Computed values

When C18H20N4O8 (P-1) is calculated with r2SCAN+rVV10, the electron density of states mass is 6.0 m_e, the effective density of conduction states at 300 K is 3.6e+20 per cm³, the distance to the next conduction band is 0.67 eV, the hole mass is 5.2 m_e, the hole density of states mass is 9.9 m_e and the effective density of valence states at 300 K is 7.8e+20 per cm³.
When monoclinic LiGa$_{2}$NbO$_{6}$ (C2/c, no. 15) is calculated with r2SCAN, the electron density of states mass is 2.5 m_e, the effective density of conduction states at 300 K is 1e+20 per cm³, the distance to the next conduction band is 0.38 eV, the hole mass is 1.9 m_e, the hole density of states mass is 3.3 m_e and the effective density of valence states at 300 K is 1.5e+20 per cm³.
We ran r2SCAN+rVV10 on trigonal Fr$_{3}$Sb$_{2}$Br$_{9}$ (P$\bar{3}$m1, no. 164) and found that its electron density of states mass is 0.97 m_e, its effective density of conduction states at 300 K is 2.4e+19 per cm³, its distance to the next conduction band is 0.17 eV, its hole mass is 0.91 m_e, its hole density of states mass is 1.7 m_e and its effective density of valence states at 300 K is 5.5e+19 per cm³.
When beta-lithium nitride is calculated with r2SCAN, the electron density of states mass is 0.59 m_e, the effective density of conduction states at 300 K is 1.1e+19 per cm³, the distance to the next conduction band is 4.50 eV, the hole mass is 2.0 m_e, the hole density of states mass is 3.5 m_e and the effective density of valence states at 300 K is 1.7e+20 per cm³.
We ran r2SCAN on monoclinic RbEr(SeO$_{3}$)Cl$_{2}$ (P2$_{1}$/c, no. 14) and found that its electron density of states mass is 7.6 m_e, its effective density of conduction states at 300 K is 5.3e+20 per cm³, its distance to the next conduction band is 0.00 eV, its hole mass is 14 m_e, its hole density of states mass is 15 m_e and its effective density of valence states at 300 K is 1.5e+21 per cm³.
When triclinic C$_{16}$H$_{17}$N$_{3}$O$_{2}$ (P$\bar{1}$, no. 2) is calculated with r2SCAN+rVV10, the electron density of states mass is 2.5 m_e, the effective density of conduction states at 300 K is 9.9e+19 per cm³, the distance to the next conduction band is 0.08 eV, the hole mass is 14 m_e, the hole density of states mass is 10 m_e and the effective density of valence states at 300 K is 8.2e+20 per cm³.
When tetragonal Rb$_{4}$Mg$_{3}$F$_{10}$ (I4/mmm, no. 139) is calculated with r2SCAN, the electron density of states mass is 0.70 m_e, the effective density of conduction states at 300 K is 1.5e+19 per cm³, the distance to the next conduction band is 0.89 eV, the hole mass is 13 m_e, the hole density of states mass is 12 m_e and the effective density of valence states at 300 K is 1.1e+21 per cm³.
When tetragonal KLiTl$_{2}$Cl$_{8}$ (I$\bar{4}$, no. 82) is calculated with r2SCAN+rVV10, the electron density of states mass is 0.57 m_e, the effective density of conduction states at 300 K is 1.1e+19 per cm³, the distance to the next conduction band is 0.96 eV, the hole mass is 5.8 m_e, the hole density of states mass is 12 m_e and the effective density of valence states at 300 K is 9.9e+20 per cm³.
When trigonal BaMg$_{2}$P$_{2}$ (P$\bar{3}$m1, no. 164) is calculated with r2SCAN+rVV10, the electron density of states mass is 1.3 m_e, the effective density of conduction states at 300 K is 3.7e+19 per cm³, the distance to the next conduction band is 1.87 eV, the hole mass is 0.70 m_e, the hole density of states mass is 1.7 m_e and the effective density of valence states at 300 K is 5.6e+19 per cm³.
We ran r2SCAN+rVV10 on orthorhombic Rb$_{4}$KH$_{5}$ (Immm, no. 71) and found that its electron density of states mass is 1.1 m_e, its effective density of conduction states at 300 K is 2.9e+19 per cm³, its distance to the next conduction band is 0.12 eV, its hole mass is 1.4 m_e, its hole density of states mass is 3.6 m_e and its effective density of valence states at 300 K is 1.7e+20 per cm³.
When orthorhombic BaSrFe$_{4}$O$_{8}$ (Imm2, no. 44) is calculated with r2SCAN+U, the electron density of states mass is 13 m_e, the effective density of conduction states at 300 K is 1.1e+21 per cm³, the distance to the next conduction band of its spin is 0.00 eV, the hole mass is 3.8 m_e, the hole density of states mass is 3.8 m_e and the effective density of valence states at 300 K is 1.9e+20 per cm³.
When triclinic RbFeP$_{3}$O$_{9}$ (P1, no. 1) is calculated with r2SCAN+U, the electron density of states mass is 9.4 m_e, the effective density of conduction states at 300 K is 7.3e+20 per cm³, the distance to the next conduction band of its spin is 0.10 eV, the hole density of states mass is 27 m_e, the effective density of valence states at 300 K is 3.4e+21 per cm³ and the distance to the next valence band of its spin is 1.65 eV.
We ran r2SCAN on rhombohedral Rb$_{3}$H$_{6}$TeO$_{6}$Cl$_{3}$ (R$\bar{3}$c, no. 167) and found that its electron density of states mass is 0.90 m_e, its effective density of conduction states at 300 K is 2.2e+19 per cm³, its distance to the next conduction band is 0.58 eV, its hole mass is 21 m_e, its hole density of states mass is 24 m_e and its effective density of valence states at 300 K is 3e+21 per cm³.
When monoclinic KGeBrF$_{2}$ (P2$_{1}$/m, no. 11) is calculated with r2SCAN+rVV10, the electron density of states mass is 3.5 m_e, the effective density of conduction states at 300 K is 1.7e+20 per cm³, the distance to the next conduction band is 0.00 eV, the hole mass is 1.8 m_e, the hole density of states mass is 5.1 m_e and the effective density of valence states at 300 K is 2.9e+20 per cm³.
We ran r2SCAN on Cs3CuF6 (C2/m) and found that its electron density of states mass is 41 m_e, its effective density of conduction states at 300 K is 6.5e+21 per cm³, its distance to the next conduction band of its spin is 0.00 eV, its hole density of states mass is 29 m_e, its effective density of valence states at 300 K is 3.9e+21 per cm³ and its distance to the next valence band of its spin is 0.00 eV.
We ran r2SCAN+U on SrNiRuO6 (C2) and found that its electron density of states mass is 6.1 m_e, its effective density of conduction states at 300 K is 3.7e+20 per cm³, its distance to the next conduction band of its spin is 0.95 eV, its distance to the conduction bottom of the other spin is 0.42 eV, its hole mass is 4.0 m_e and its hole density of states mass is 4.6 m_e.
When monoclinic IrClF$_{4}$ (P2$_{1}$, no. 4) is calculated with r2SCAN+rVV10, the electron density of states mass is 11 m_e, the effective density of conduction states at 300 K is 9.6e+20 per cm³, the distance to the next conduction band of its spin is 0.00 eV, the hole mass is 2.5 m_e, the hole density of states mass is 3.8 m_e and the effective density of valence states at 300 K is 1.8e+20 per cm³.
We ran r2SCAN on KFe2S2 (I4/mmm) and found that its electron density of states mass is 5.2 m_e, its effective density of conduction states at 300 K is 3e+20 per cm³, its distance to the next conduction band of its spin is 0.13 eV, its hole mass is 1.5 m_e, its hole density of states mass is 4.4 m_e and its effective density of valence states at 300 K is 2.3e+20 per cm³.
We ran r2SCAN+rVV10 on α-Hg$_{3}$S$_{2}$Cl$_{2}$ and found that its electron density of states mass is 0.36 m_e, its effective density of conduction states at 300 K is 5.4e+18 per cm³, its distance to the next conduction band is 0.78 eV, its hole mass is 2.4 m_e, its hole density of states mass is 9.1 m_e and its effective density of valence states at 300 K is 6.9e+20 per cm³.
When monoclinic NaAuS$_{4}$O$_{14}$ (P2$_{1}$/c, no. 14) is calculated with r2SCAN, the electron density of states mass is 25 m_e, the effective density of conduction states at 300 K is 3.2e+21 per cm³, the distance to the next conduction band is 0.00 eV, the hole mass is 11 m_e, the hole density of states mass is 7.8 m_e and the effective density of valence states at 300 K is 5.4e+20 per cm³.
We ran r2SCAN+U+rVV10 on monoclinic Mn(HF$_{2}$)F$_{3}$ (C2/c, no. 15) and found that its electron density of states mass is 7.1 m_e, its effective density of conduction states at 300 K is 4.8e+20 per cm³, its distance to the next conduction band of its spin is 1.23 eV, its distance to the conduction bottom of the other spin is 1.39 eV, its hole mass is 7.1 m_e and its hole density of states mass is 4.8 m_e.
When NaVO2 (C2/m) is calculated with r2SCAN+U, the electron density of states mass is 3.2 m_e, the effective density of conduction states at 300 K is 1.4e+20 per cm³, the distance to the next conduction band of its spin is 1.11 eV, the hole mass is 3.1 m_e, the hole density of states mass is 6.7 m_e and the effective density of valence states at 300 K is 4.4e+20 per cm³.
When rhombohedral Li$_{2}$Ba$_{2}$PuO$_{6}$ (R$\bar{3}$m, no. 166) is calculated with r2SCAN, the electron density of states mass is 23 m_e, the effective density of conduction states at 300 K is 2.8e+21 per cm³, the distance to the next conduction band of its spin is 0.00 eV, the hole mass is 4.0 m_e, the hole density of states mass is 4.3 m_e and the effective density of valence states at 300 K is 2.3e+20 per cm³.
When trigonal YFeTeO$_{6}$ (P$\bar{3}$1c, no. 163) is calculated with r2SCAN+U, the electron density of states mass is 14 m_e, the effective density of conduction states at 300 K is 1.3e+21 per cm³, the distance to the next conduction band of its spin is 0.00 eV, the hole mass is 8.7 m_e, the hole density of states mass is 13 m_e and the effective density of valence states at 300 K is 1.1e+21 per cm³.
When LiAc2WO6 (P21/c) is calculated with r2SCAN+U, the electron density of states mass is 4.9 m_e, the effective density of conduction states at 300 K is 2.7e+20 per cm³, the distance to the next conduction band of its spin is 0.04 eV, the hole mass is 18 m_e, the hole density of states mass is 17 m_e and the effective density of valence states at 300 K is 1.7e+21 per cm³.
When Sr2ScMoO6 (C2/m) is calculated with r2SCAN+U, the electron density of states mass is 2.0 m_e, the effective density of conduction states at 300 K is 6.9e+19 per cm³, the distance to the next conduction band of its spin is 0.11 eV, the hole mass is 5.9 m_e, the hole density of states mass is 15 m_e and the effective density of valence states at 300 K is 1.4e+21 per cm³.
We ran r2SCAN+rVV10 on triclinic C$_{15}$H$_{18}$O$_{4}$S (P$\bar{1}$, no. 2) and found that its electron density of states mass is 12 m_e, its effective density of conduction states at 300 K is 1.1e+21 per cm³, its distance to the next conduction band is 0.01 eV, its hole mass is 19 m_e, its hole density of states mass is 11 m_e and its effective density of valence states at 300 K is 9.8e+20 per cm³.
We ran r2SCAN on trigonal CdGeTeO$_{6}$ (P$\bar{3}$1c, no. 163) and found that its electron density of states mass is 0.29 m_e, its effective density of conduction states at 300 K is 4e+18 per cm³, its distance to the next conduction band is 1.51 eV, its hole mass is 4.5 m_e, its hole density of states mass is 19 m_e and its effective density of valence states at 300 K is 2e+21 per cm³.
When Rb2LiPCl6 (Fm-3m) is calculated with r2SCAN+rVV10, the electron density of states mass is 1.8 m_e, the effective density of conduction states at 300 K is 6e+19 per cm³, the distance to the next conduction band is 0.94 eV, the hole mass is 1.4 m_e, the hole density of states mass is 5.0 m_e and the effective density of valence states at 300 K is 2.8e+20 per cm³.
When trigonal PbVSbO$_{6}$ (P312, no. 149) is calculated with r2SCAN, the electron density of states mass is 2.9 m_e, the effective density of conduction states at 300 K is 1.2e+20 per cm³, the distance to the next conduction band is 0.51 eV, the hole mass is 0.70 m_e, the hole density of states mass is 0.70 m_e and the effective density of valence states at 300 K is 1.5e+19 per cm³.
We ran r2SCAN on cubic Ca$_{8}$N$_{4}$Se (F$\bar{4}$3m, no. 216) and found that its electron density of states mass is 3.8 m_e, its effective density of conduction states at 300 K is 1.9e+20 per cm³, its distance to the next conduction band is 0.48 eV, its hole mass is 2.8 m_e, its hole density of states mass is 9.7 m_e and its effective density of valence states at 300 K is 7.5e+20 per cm³.
When monoclinic CaPbHgO$_{4}$ (P2/m, no. 10) is calculated with r2SCAN, the electron density of states mass is 0.24 m_e, the effective density of conduction states at 300 K is 2.9e+18 per cm³, the distance to the next conduction band is 1.96 eV, the hole mass is 3.4 m_e, the hole density of states mass is 3.3 m_e and the effective density of valence states at 300 K is 1.5e+20 per cm³.